Calculated properties

According to DFT-r2SCAN, the (010) surface of Ca24Mg7PtO32 (space group Fmmm) has a γ_surf of 0.69 J/m^2. According to DFT-r2SCAN, the LaNi2Rh3 (21-31) surface (space group P6/mmm, #191) (non-spin-polarized) has a γ_surf of 2.01 J/m^2.